According to RPA on RPBE's orbitals, for r2SCAN's lowest face, ordered Ga<sub>0.5</sub>Al<sub>0.5</sub>N (space group P3m1, no. 156) has a surface energy by the RPA of 2.18 J/m². According to RPA on RPBE's orbitals, for r2SCAN's lowest face, anti-CdI2-type CTa<sub>2</sub> has a surface energy by the RPA of 2.99 J/m². According to RPA on RPBE's orbitals, for r2SCAN+rVV10's lowest face, CuSb<sub>4</sub>Y<sub>2</sub> (space group P-4m2, no. 115) has a surface energy by the RPA of 0.84 J/m². According to RPA on RPBE's orbitals, for r2SCAN+rVV10's lowest face, chalcopyrite As<sub>2</sub>BeSi (space group I-42d, no. 122) has a surface energy by the RPA of 1.19 J/m². According to RPA on RPBE's orbitals, for PBEsol's lowest face, ordered V<sub>3</sub>Ge<sub>0.5</sub>Si<sub>0.5</sub> (space group Pm-3, no. 200) has a surface energy by the RPA of 2.57 J/m². According to RPA on RPBE's orbitals, for r2SCAN's lowest face, Mg2ZrCu (space group I4/mmm) has a surface energy by the RPA of 1.24 J/m². According to RPA on RPBE's orbitals, for r2SCAN's lowest face, Hf2TlC (space group P63/mmc) has a surface energy by the RPA of 1.93 J/m². At the RPA on RPBE's orbitals, for r2SCAN's lowest face level, Ag<sub>2</sub>Y (space group I4/mmm, no. 139) shows a surface energy by the RPA of 1.25 J/m². According to RPA on RPBE's orbitals, for r2SCAN's lowest face, BMg (space group Cmcm, no. 63) has a surface energy by the RPA of 0.97 J/m². At the RPA on RPBE's orbitals, for r2SCAN+D4's lowest face level, PtTe<sub>2</sub> (space group P-3m1, no. 164) shows a surface energy by the RPA of 0.26 J/m². At the RPA on RPBE's orbitals, for r2SCAN's lowest face level, ZrTaC2 (space group R-3m) shows a surface energy by the RPA of 1.99 J/m². According to RPA on RPBE's orbitals, for r2SCAN's lowest face, AuSnY<sub>2</sub> (space group Amm2, no. 38) has a surface energy by the RPA of 1.06 J/m². According to RPA on RPBE's orbitals, for r2SCAN's lowest face, Ba3In2O6 (space group I4/mmm) has a surface energy by the RPA of 0.75 J/m². At the RPA on RPBE's orbitals, for r2SCAN's lowest face level, GePd<sub>2</sub> (space group I4/mmm, no. 139) shows a surface energy by the RPA of 1.21 J/m². At the RPA on RPBE's orbitals, for r2SCAN's lowest face level, HfSe (space group P-6m2, no. 187) shows a surface energy by the RPA of 1.58 J/m². At the RPA on RPBE's orbitals, for r2SCAN+rVV10's lowest face level, CMgN<sub>2</sub> (space group R-3m, no. 166) shows a surface energy by the RPA of 0.58 J/m².